Compound, Symmetry, System, Theory, Remark, Result
Ti6RuCo3Cu2, "P4mm, No. 99", -, DFT-PBEsol, -, DOS within ~0.4 eV of E_F 1.075 states/eV per atom; electron spin polarization in an energy window around E_F 0.80 %; highest spin moment of any atom 0.402 Bohr magnetons
HfTiMo2N2, Pm, "neutral Ti-on-Hf antisite, 24-atom cell", DFT-PBEsol, -, DOS within ~0.4 eV of E_F 0.477 states/eV per atom
PdCu2Sn2, P-6m2, "Pt substituting for Pd, 1 in 6", DFT (r2SCAN), -, DOS within ~0.4 eV of E_F 0.293 states/eV per atom
Ni2Zr3Ge4, "C2/m, No. 12", -, DFT (LDA), -, DOS within ~0.4 eV of E_F 0.511 states/eV per atom
CoCuIn3, "P3m1, No. 156", -, SG4, -, DOS within ~0.4 eV of E_F 0.441 states/eV per atom
ordered ZrPtGa0.5Al0.5, "P-6m2, No. 187", -, DFT-PBEsol, -, DOS within ~0.4 eV of E_F 0.604 states/eV per atom
Ti5Ta5Si6, Amm2, "neutral Ta vacancy (next to 5 Si, 4 Ta and 6 Ti), 32-atom cell", SCAN+rVV10, -, DOS within ~0.4 eV of E_F 0.639 states/eV per atom
ZrRuRhGa, "F-43m, No. 216", -, DFT (r2SCAN), -, DOS within ~0.4 eV of E_F 0.141 states/eV per atom
Mg2HfIn, "P4/mmm, No. 123", -, HSE12s, -, DOS within ~0.4 eV of E_F 0.373 states/eV per atom
UV2, "Fd-3m, No. 227", -, TM, "doubtful: the average over energy may be far from the value at the Fermi level itself, and can even change the other way", DOS within ~0.4 eV of E_F 1.732 states/eV per atom
V2Se3, "Cm, No. 8", -, DFT-PBEsol, -, DOS within ~0.4 eV of E_F 0.739 states/eV per atom
TiPd2, I4/mmm, "Ge substituting for Pd, 1 in 18", DFT (r2SCAN), -, DOS within ~0.4 eV of E_F 0.516 states/eV per atom
HfZr4TiN6, P3m1, -, HISS, -, DOS within ~0.4 eV of E_F 0.280 states/eV per atom
Pt2NiAl3, "R3m, No. 160", -, AM05, -, DOS within ~0.4 eV of E_F 0.517 states/eV per atom
orthorhombic SrCuO2, -, "F_{O} (3-fold site), 1 of 16 replaced", hybrid DFT (HSE06), -, DOS within ~0.4 eV of E_F 0.153 states/eV per atom
Hf3NbCN2, "Imm2, No. 44", "V_{C}^0, 35 atoms per supercell", DFT (r2SCAN), -, DOS within ~0.4 eV of E_F 0.426 states/eV per atom
AgCuZnGeTe4, "I-4, No. 82", "Cd_{Zn}, 1 of 5 replaced", HSE12, -, DOS within ~0.4 eV of E_F 0.016 states/eV per atom
LiSnS2, "R-3m, No. 166", "Li_{i}^0, 28 atoms per supercell", DFT (r2SCAN), "doubtful: the cells may differ in a second way, such as a distortion that only some of them made, so their differences needn't come from the stated change", DOS within ~0.4 eV of E_F 0.149 states/eV per atom
NbVMo2B4, "Amm2, No. 38", "Ga_{B} (site 1 of 3), 1 of 12 replaced", DFT (r2SCAN), -, DOS within ~0.4 eV of E_F 0.419 states/eV per atom
γ′-Pt3Al, -, "Ti_{Pt}, 16.7% Ti doping", PBEsol+SOC, -, DOS within ~0.4 eV of E_F 0.798 states/eV per atom
Ti2TaAlC2, P-3m1, "P substituting for C (next to 3 Ta and 3 Ti), 1 in 16", r2SCAN+SOC, -, DOS within ~0.4 eV of E_F 0.327 states/eV per atom
SrPd3Si, "P4/nmm, No. 129", -, hybrid DFT (HSE06), -, DOS within ~0.4 eV of E_F 0.294 states/eV per atom
ordered Hf0.5Zr0.5SnSe4, "P-1, No. 2", -, r2SCAN+D3(BJ), -, DOS within ~0.4 eV of E_F 0.236 states/eV per atom; arithmetic mean of the Voigt and Reuss shear moduli 16.47 GPa; E_Hill 42.07 GPa; alloy formation enthalpy from the P-1 parent compounds HfSnSe4 and ZrSnSe4 0.136 meV/atom; ν_VRH 0.277
Mg2Sc2Ag3Zn, "P-4m2, No. 115", -, DFT-PBEsol, -, DOS within ~0.4 eV of E_F 0.576 states/eV per atom